DFT results

Formula	Space group	Method	Result
Ba₁₃Mg₂	P1̄, triclinic	r²SCAN	mean Ba Bader volume 59.4 Å³; mean Mg Bader volume 67.9 Å³
KCdAu3(CN)6	P312	r²SCAN	mean K Bader volume 20.7 Å³; mean Cd Bader volume 14.9 Å³; mean Au Bader volume 26.9 Å³; mean C Bader volume 11.9 Å³; mean N Bader volume 21.2 Å³
LaRuGa₂	P2₁/m, monoclinic	r²SCAN	mean La Bader volume 21.2 Å³; mean Ru Bader volume 20.7 Å³; mean Ga Bader volume 18.0 Å³
C₄H₂O₄N₂	P2₁/c, monoclinic	r2SCAN+rVV10	mean C Bader volume 4.7 Å³; mean H Bader volume 2.3 Å³; mean O Bader volume 15.9 Å³; mean N Bader volume 13.1 Å³
Ba₆PI₃Br₂	C2/m, monoclinic	r2SCAN+rVV10	mean Ba Bader volume 31.1 Å³; mean P Bader volume 43.6 Å³; mean I Bader volume 51.0 Å³; mean Br Bader volume 38.6 Å³
TiSnF₆	C2/c, monoclinic	r²SCAN	mean Ti Bader volume 6.5 Å³; mean Sn Bader volume 21.5 Å³; mean F Bader volume 14.9 Å³
Sr₃Al₂Sb₄	C2/c, monoclinic	r2SCAN+rVV10	mean Sr Bader volume 21.5 Å³; mean Al Bader volume 10.6 Å³; mean Sb Bader volume 51.5 Å³
Sm₂UN₄	Pbam, orthorhombic	r²SCAN	mean Sm Bader volume 16.1 Å³; mean U Bader volume 15.1 Å³; mean N Bader volume 14.3 Å³
SrAm₂Ti₂O₇	I4/mmm, tetragonal	r2SCAN+U	mean Sr Bader volume 15.7 Å³; mean Am Bader volume 19.2 Å³; mean Ti Bader volume 6.8 Å³; mean O Bader volume 12.3 Å³
Hf₂Au₂Zn₁₅	R3̄m, rhombohedral	r²SCAN	mean Hf Bader volume 16.5 Å³; mean Au Bader volume 21.0 Å³; mean Zn Bader volume 13.9 Å³
TiTaMn	Imma	r²SCAN	mean Ti Bader volume 11.8 Å³; mean Ta Bader volume 19.8 Å³; mean Mn Bader volume 16.5 Å³
Th₂Au₃Ga	Pmm2, orthorhombic	r²SCAN	mean Th Bader volume 22.2 Å³; mean Au Bader volume 24.2 Å³; mean Ga Bader volume 18.8 Å³
La₅Zn₄Ga	P4/mmm, tetragonal	r²SCAN	mean La Bader volume 25.6 Å³; mean Zn Bader volume 27.1 Å³; mean Ga Bader volume 29.2 Å³
Fe14CoGa	Cmmm	r²SCAN	mean Fe Bader volume 11.7 Å³; mean Co Bader volume 12.1 Å³; mean Ga Bader volume 13.0 Å³
CuGa₂Te₄	P4̄2m, tetragonal	r2SCAN+rVV10	mean Cu Bader volume 16.8 Å³; mean Ga Bader volume 17.8 Å³; mean Te Bader volume 37.4 Å³
La₇Fe₄C₉	C2/m, monoclinic	r²SCAN	mean La Bader volume 22.2 Å³; mean Fe Bader volume 15.0 Å³; mean C Bader volume 14.0 Å³
V₂NiIr₉	P4/mmm, tetragonal	r²SCAN	mean V Bader volume 8.3 Å³; mean Ni Bader volume 9.7 Å³; mean Ir Bader volume 15.3 Å³
Na₂AgUCl₈	P2/m, monoclinic	r2SCAN+U	mean Na Bader volume 10.0 Å³; mean Ag Bader volume 23.0 Å³; mean U Bader volume 17.4 Å³; mean Cl Bader volume 34.3 Å³
TlSbO₄	Cmmm, orthorhombic	r²SCAN	mean Tl Bader volume 14.8 Å³; mean Sb Bader volume 9.6 Å³; mean O Bader volume 13.7 Å³
CaPt₂Zn₃	P6/mmm, hexagonal	r²SCAN	mean Ca Bader volume 13.9 Å³; mean Pt Bader volume 22.7 Å³; mean Zn Bader volume 15.0 Å³
AgCdGaTe3	Cm	r2SCAN+rVV10	mean Ag Bader volume 25.2 Å³; mean Cd Bader volume 24.3 Å³; mean Ga Bader volume 18.5 Å³; mean Te Bader volume 40.7 Å³
BaCa₂Mg₉	R3̄m, rhombohedral	r²SCAN	mean Ba Bader volume 32.4 Å³; mean Ca Bader volume 18.5 Å³; mean Mg Bader volume 30.6 Å³
Eu2Sn2O7	Fd-3m	r²SCAN	mean Eu Bader volume 15.1 Å³; mean Sn Bader volume 10.0 Å³; mean O Bader volume 13.5 Å³
Bi₆VO₁₂	R3̄, rhombohedral	r²SCAN	mean Bi Bader volume 18.0 Å³; mean V Bader volume 6.5 Å³; mean O Bader volume 13.7 Å³
RbNa₂AgBr₄	Cmcm, orthorhombic	r2SCAN+rVV10	mean Rb Bader volume 28.2 Å³; mean Na Bader volume 9.9 Å³; mean Ag Bader volume 22.6 Å³; mean Br Bader volume 41.4 Å³
La₂AuO₄	Cmce, orthorhombic	r²SCAN	mean La Bader volume 18.4 Å³; mean Au Bader volume 20.4 Å³; mean O Bader volume 13.2 Å³
NpMgPd₆	P4/mmm, tetragonal	r²SCAN	mean Np Bader volume 17.3 Å³; mean Mg Bader volume 5.6 Å³; mean Pd Bader volume 18.0 Å³
Y₂Ta₄Zn₃C₃	C2/c, monoclinic	r²SCAN	mean Y Bader volume 14.8 Å³; mean Ta Bader volume 14.9 Å³; mean Zn Bader volume 19.9 Å³; mean C Bader volume 12.6 Å³
Pt5Cu2Ga	Pbam	r²SCAN	mean Pt Bader volume 16.7 Å³; mean Cu Bader volume 10.0 Å³; mean Ga Bader volume 10.0 Å³
Sc₂Cu₃Si	P6₃/mmc, hexagonal	r²SCAN	mean Sc Bader volume 11.2 Å³; mean Cu Bader volume 15.8 Å³; mean Si Bader volume 18.3 Å³
CrFe₄Pd₁₅	P4/mmm, tetragonal	r²SCAN	mean Cr Bader volume 10.9 Å³; mean Fe Bader volume 10.8 Å³; mean Pd Bader volume 15.7 Å³
HfNiIrPt	Pmmm	r²SCAN	mean Hf Bader volume 11.3 Å³; mean Ni Bader volume 11.5 Å³; mean Ir Bader volume 18.2 Å³; mean Pt Bader volume 18.2 Å³